AM05 run on cubic AuTa6Sb (Pm-3, no. 200) (remark: doubtful: the cell and its end members may not have kept one structure) finished: mixing enthalpy with respect to Pm-3n Ta3Sb and Pm-3n Ta3Au = 42.84 meV/atom